Calculated properties

F⁻-assisted hydrolysis of the Si–N bond in the silicon nitride cluster model SiF3-NHSiH3 in aqueous solution, 3 extra explicit H2O, [etchant] = 1 M, associative pathway | ωB97M-V/SMD//B3LYP-D4 (remark: this method missed its lab check) | relative electronic energy of the pre-reactive complex (separated reactants set to zero) -36.5 kJ/mol | electronic energy of the first saddle point (Si–F bond formation) measured from the separated reactants -33.0 kJ/mol | ΔE_el (separated reactants → INT1 adduct) -106.0 kJ/mol | electronic energy change from the separated reactants to the second transition state, in which a new Si–O bond is formed -72.9 kJ/mol | E_el(INT2, adduct) − E_el(separated reactants) -84.8 kJ/mol | E(TS3) − E(separated reactants) for the step with 2 H transfers -61.9 kJ/mol
the aqueous cleavage of the Al-O bond of Al(OH)2(H2O)-OSi(OH)3 (a cluster model of a silicate of Al) by HO2⁻ (keeping its O-O bond), 3 further explicit waters, etchant at 1 mol/L, a path on which the metal first binds the new group | ωB97M-V/SMD//B3LYP-D4 (remark: this method missed its lab check; includes the metal's uptake of water; the metal may hold too few waters; forms with a further bridge, which can be much lower, were left out) | relative electronic energy of the pre-reactive complex (separated reactants set to zero) -152.4 kJ/mol | ΔE_elec of TS1 (Al–O formation, 2 H transfers) vs. separated reactants -82.1 kJ/mol | E_el(INT1, bond intact, new non-water group on the metal) − E_el(separated reactants) -140.9 kJ/mol | electronic energy change from the isolated reactants to transition state 2 (2 transfers of hydrogen) -74.3 kJ/mol | electronic energy change from separated reactants to the second intermediate, in which the metal has gained a ligand other than water and the bond is still intact -97.9 kJ/mol | electronic energy of the aluminum–oxygen bond cleavage transition state (TS3) referenced to the infinitely separated reactants -89.9 kJ/mol
Ge–Si oxidation by ClO⁻(aq) in SiGe modeled as the GeH2(SiH3)-SiH3 cluster, oxidation by a one-step mechanism, 1 mol dm⁻³ etchant, 3 explicit water molecules added | ωB97M-V/SMD//B3LYP-D4 (remark: this method missed its lab check) | relative electronic energy of the pre-reactive complex (separated reactants set to zero) -23.9 kJ/mol | electronic energy of the transition state relative to the separated reactants (Ge-O forms, Si-O forms, Ge-Si breaks and O-Cl breaks) -9.8 kJ/mol | electronic energy of the product complex relative to the isolated reactants -445.7 kJ/mol
Ge-H bond oxidation by H2O2 in water (SiGe cluster model Ge(GeH3)2(SiH3)-H), oxidation by a one-step mechanism, 1 mol dm⁻³ etchant, 3 explicit water molecules added | ωB97M-V/SMD//B3LYP-D4 (remark: this method missed its lab check) | relative electronic energy of the pre-reactive complex (separated reactants set to zero) -27.0 kJ/mol | electronic energy of the product complex relative to the isolated reactants -390.0 kJ/mol